Computed values

Q: What does PBEsol give for HgCoC4N4Se4 (I-4) (remark: doubtful: it relaxed to a cell whose proportions differ from the given one's by over 8%)?
A: The effective mass of electrons is 2.35 mₑ.

Q: What does PBEsol give for NiAg2Mn2O6 (R3) (under an applied pressure of 2 GPa)?
A: The effective mass of electrons is 1.30 mₑ.

Task: estimate the PBEsol result for Mn8CoNi3Al4 (P-43m) (+1.6% [110] uniaxial strain) (remark: doubtful).
Answer: near-Fermi-level density of states (DOS, window half-width ≈ 0.4 eV) 0.844 states/eV per atom, spin polarization P close to the Fermi level -1.02 %, highest spin moment of any atom 2.626 μB, strain energy per atom 1.144 meV per atom and uniaxial stress (tension positive) 2.396 GPa

Task: estimate the HSE06 result for Ca2MgAg4Al3 (P-4m2).
Answer: near-Fermi-level density of states (DOS, window half-width ≈ 0.2 eV) 0.380 states/eV per atom

Q: What does PET-OMat-S (machine-learned potential) give for CaLaGaGe (Amm2)?
A: The ΔHf is -0.69 eV/atom.

Q: What does PBEsol give for Cr2TiNbN4 (Cm)?
A: The length of lattice vector a is 19.37 Å, the unit-cell parameter b is 2.980 Å, the c is 5.117 Å, the density ρ is 6.792 g/cm3 and the ∠(a, c) of the conventional cell is 95.28 degrees.

Task: estimate the MS2 result for LaCdIn2Al4 (P4/mmm).
Answer: near-Fermi-level density of states (DOS, window half-width ≈ 0.2 eV) 0.338 states/eV per atom

Task: estimate the r²SCAN result for Cs3RhF6 (C2/m).
Answer: minimum first-shell distance around Rh 1.994 Å and distance from rhodium to the furthest atom in its first coordination sphere 1.996 Å

Task: estimate the r²SCAN result for In2GaAl2N5 (I-4m2).
Answer: density ρ 5.613 g/cm3, average nearest-neighbour interatomic distance 1.985 Å, length of lattice vector a 3.275 Å, c 23.35 Å and ⟨dNN⟩ (N site, 4-fold coordination) 2.016 Å

Task: estimate the OFR2 result for Ta5Fe4Co (P4/mmm).
Answer: net spin moment 0.55 Bohr magnetons per atom

Q: What does HSE06 give for CsRbNiI5 (Imm2)?
A: The calculated band gap is 0.58 eV.

Q: What does r²SCAN+rVV10 give for Ti4CoCu8Al3 (P4/mmm) (at 16 GPa)?
A: The net spin moment is 0.30 Bohr magnetons per atom.